* ordered In₀.₅Ga₀.₅AlBSb₃ in Cm: vdW-DF3-opt2 (remark: doubtful: it includes the strain energy of another functional's geometry) energy of mixing from InAlBSb3 and GaAlBSb3 in the P3m1 structure 4.402 meV/atom